Simulation summary

[CCSD(T)//PBE0-D3(BJ)] gas-phase reaction ReCl5 → ReCl4 + Cl (remark: a ground state's spin is unsure): DH_298 (bond dissociation enthalpy) = 253.7 kJ mol⁻¹
[rev-vdW-DF2] H-transfer step from adsorbed CH2C(C)C(C)CHO to the Ru(0001) surface, CH2C(C)C(C)CHO* → CH2C(C)C(C)CO* + H* (remark: this method missed its lab check): ETS − EIS, with the adsorbed reactant as initial state = 0.79 eV